* Sc₂MoS (space group R3̄m): r2SCAN meta-GGA (remark: doubtful: the cell is unstable against strain in DFT) G_Hill 26.71 GPa, aggregate Young's modulus Y (VRH) 73.69 GPa, C11 148.7 GPa, C12 91.27 GPa, C13 62.74 GPa, C33 186.8 GPa
* Rb₂CdTiO₄ (space group I4̄), in the K₂CdTiO₄ lattice: HSE06 hybrid DFT (remark: doubtful: it relaxed to a cell whose proportions differ from the given one's by over 8%) incompressibility 59 GPa
* NiAgRh5 (space group R3m): PET-OMat-S (machine-learned potential) (remark: without LO-TO splitting) highest phonon wavenumber at q = 0 (without LO–TO splitting) 242 cm^-1
* CsZn2I5 (space group C2): r2SCAN meta-GGA (remark: doubtful) hole eff. mass (directional harmonic avg.) 1.064 m0
* KAlHfTiO₆ (space group F4̄3m): r2SCAN meta-GGA cell volume per atom 12 Å³ per atom
* Ti₂RhCu₃Al₂ (space group P3m1): HSE06 hybrid DFT density of states within about 0.2 eV of the Fermi energy 0.464 states/eV per atom
* HfZr3Sb2P2 (space group P3m1), -1.5% biaxial strain in the (10-10) plane, other dimensions held: GGA-PBEsol density of states within about 0.2 eV of the Fermi energy 0.224 states/eV per atom, E_strain 8.753 meV atom⁻¹, mean biaxial stress (tension positive) -4.770 GPa
* Ga₄BP₅ (space group I4̄m2): GGA-PBEsol isotropic aggregate VS 3.870 km s⁻¹, elastic Debye temperature θD 485.7 K
* marcasite RhN₂, [010] axis strained uniaxially by +0.8%: BLYP density of states within about 0.2 eV of the Fermi energy 0.541 states/eV per atom
* FeTi₂Si₂ (space group Immm): vdW-DF-cx (remark: doubtful: it includes the strain energy of another functional's geometry) ΔEf -0.7 eV per atom
* Sm4SbSe3 (space group I4/mmm), -2% biaxial strain in the (001) plane: HSE06 hybrid DFT calculated Eg 0.0 eV
* Mn₂AlZn (space group P4/mmm): SevenNet-0 (machine-learned potential) cell volume per atom 14 Å³ per atom
* C₂₀H₁₆Br₂ (space group P1̄), pressure: 6 GPa: HSE06+D3 calculated Eg 3.6 eV
* Ca₂ZnO₃ (space group P3̄m1): r2SCAN meta-GGA cell volume per atom 12 Å³ per atom
* Ca₂HfZr₃Ir₄ (space group C222): r2SCAN meta-GGA cell volume per atom 22 Å³ per atom
* Mn₆GaGe (space group P4/mmm), (100) biaxial strain, ε = +2%: r2SCAN meta-GGA cell volume per atom 14 Å³ per atom